Computed values

crystal, symmetry, system, functional, remark, result
Ni3Ge, P63/mmc, -, DFT (r2SCAN), -, room-temperature resistivity 13.3 μΩ·cm
RhNiSi4, R-3m, -, DFT (r2SCAN), -, ρ0λ along c 21.54 10⁻¹⁶ Ω m²
Y2In2AlN5, R-3m, -, LMBJ, -, electron band mass 0.53 mₑ
BaSnTeO6, P-6c2, -, r2SCAN+D3(BJ)-ATM, -, mean atomic volume 15.8 Å³ per atom
Ru2Ti2CN, Pm, -, PET-OMat-S (machine-learned potential), -, G_VRH 97.47 GPa; VRH-averaged elastic modulus E 255.1 GPa; Poisson's ratio (Voigt–Reuss–Hill average) 0.308; longitudinal wave velocity of the polycrystalline aggregate 6.814 km/s; S-wave velocity of the polycrystalline material 3.585 km/s; θD from elastic constants 524.0 K
Al3InSi2S2, C2, -, mBEEF, -, heat of formation -0.39 eV/atom
Cs2Sb2SeTe3, P1, -, r2SCAN+D4, doubtful, orientationally averaged effective hole mass (harmonic average) 2.463 mₑ
LaPdZnPb2, I-4m2, -, r2SCAN+SOC, -, heat of formation -0.45 eV/atom
Pb3SeTe2, Immm, +1% biaxial strain in the (001) plane, hybrid DFT (HSE06), -, mean atomic volume 33.3 Å³ per atom
GaPSiS, P3m1, -, PET-OMat-S+D3(BJ) (machine-learned potential), -, G_VRH 29.91 GPa; VRH-averaged elastic modulus E 72.06 GPa; C11 143.0 GPa; C12 32.04 GPa; C13 12.01 GPa; C33 40.25 GPa
KMgBiBr6, P312, -, HLE17, -, calculated energy gap 3.98 eV
Cs4IrO4, C2/m, -, hybrid DFT (HSE06), -, heat of formation -1.15 eV/atom
Pt3Pd, I4/mmm, +1.5% biaxial strain in the (001) plane, DFT (PBEsol), -, electronic DOS in a window of about ±0.2 eV centered on the Fermi energy 1.769 states/eV per atom; mean magnitude of the group velocity on the Fermi surface 3.056 10⁵ m/s; E(ε) − E(0) 4.109 meV per atom; mean in-plane stress σ∥ (positive = tensile) 2.894 GPa
MoCo2, Fd-3m, -, DFT (r2SCAN), without LO-TO splitting, highest-frequency Γ mode without LO–TO splitting 366 cm^-1
AlInGa2Sb3As, Cm, -, hybrid DFT (HSE06), -, calculated energy gap 0.78 eV
Mg4ZnO5, R3m, -, DFT (PBEsol), -, G_VRH 44.30 GPa; VRH-averaged elastic modulus E 118.8 GPa; C11 207.8 GPa; C12 92.85 GPa; C13 72.80 GPa